Calculated properties

AuBi2CuS4 (space group Pm), (001) biaxial strain, ε = +0.75%
functional: MACE-MPA-0 (machine-learned potential)
E_strained − E_unstrained: 0.585 meV per atom
direction-averaged in-plane stress σip (positive for tension): 0.505 GPa

rhombohedral barium titanate (space group R3m), uniaxial strain ε = +2% along [0001]
functional: rigid-ion Morse (force field)
remark: doubtful
E_strained − E_unstrained: 4.828 meV per atom
uniaxial stress (+ tensile, − compressive): 5.994 GPa

Cu2InLaO4 (space group C2/m), (001) biaxial strain, ε = +2%
functional: SevenNet-0 (machine-learned potential)
E_strained − E_unstrained: 4.955 meV per atom
direction-averaged in-plane stress σip (positive for tension): 2.464 GPa

alpha-silicon nitride (space group P31c), -3% (0001) biaxial strain, out-of-plane dimension fixed
functional: GFN1-xTB (tight binding)
E_strained − E_unstrained: 29.23 meV per atom
direction-averaged in-plane stress σip (positive for tension): -14.33 GPa

CuAu-ordered GaAlAs2 (space group P-4m2), -1.5% biaxial strain in the (001) plane
functional: PET-OMAD-S (machine-learned potential)
E_strained − E_unstrained: 3.211 meV per atom
direction-averaged in-plane stress σip (positive for tension): -1.527 GPa

CdTe3Zn2 (space group P3m1), uniaxial strain ε = +1% along [1-100]
functional: bond-order (force field)
E_strained − E_unstrained: 0.373 meV per atom
uniaxial stress (+ tensile, − compressive): 0.419 GPa

TaVN2 (space group Imm2), -1.5% uniaxial strain along [010]
functional: PBEsol
E_strained − E_unstrained: 5.812 meV per atom
uniaxial stress (+ tensile, − compressive): -12.89 GPa

Ti2N2ClBr (space group Pmm2), +0.75% biaxial strain in the (001) plane
functional: PBE+D3(BJ)
E_strained − E_unstrained: 1.387 meV per atom
direction-averaged in-plane stress σip (positive for tension): 1.762 GPa

HfN5NbTi2Zr (space group Imm2), +2% [010] uniaxial strain, lateral dimensions fixed
functional: PET-OMAD-S (machine-learned potential)
E_strained − E_unstrained: 7.062 meV per atom
uniaxial stress (+ tensile, − compressive): 10.14 GPa

Al6MoTi (space group P4/mmm), uniaxial strain ε = +1% along [001]
functional: LDA
remark: doubtful: it includes the strain energy of another functional's geometry
E_strained − E_unstrained: 4.525 meV per atom

Hf2Zr2S3Se5 (space group P3m1), +1% biaxial strain in the (0001) plane
functional: MACE-MPA-0+D3(BJ) (machine-learned potential)
E_strained − E_unstrained: 2.016 meV per atom
direction-averaged in-plane stress σip (positive for tension): 1.355 GPa

AlGa3In2P6 (space group Cm), uniaxial strain ε = -3% along [010]
functional: PBEsol
E_strained − E_unstrained: 7.465 meV per atom
uniaxial stress (+ tensile, − compressive): -3.677 GPa